First-principles data

Crystal  Symmetry  Case  Functional  Remark  Result
tetragonal CoPtAl2  P4/mmm, tetragonal  -  PBEsol+DMFT  -  largest lasting moment of a d shell in the paramagnet 0.199 μB; largest instantaneous moment of a d shell 1.355 μB; mass enhancement of the quasiparticles 1.323
rhombohedral Ba2Pt2Al(10-11) surface  R-3m, rhombohedral  film thickness 15.0 Å  r2SCAN+D3(BJ)  doubtful: the cells may differ in a second way, such as a distortion that only some of them made, so their differences needn't come from the stated change  surface energy 0.9 J/m2
hexagonal ZrWN2  P-6m2, hexagonal  Bi_Zr center, on 1 of 8 sublattice sites  vdW-DF2  doubtful: it includes the strain energy of another functional's geometry  substitution energy 7.9 eV
UNi2Sn  Fm-3m  (110) surface, 9.0 Å film  r2SCAN  doubtful  work function 3.5 eV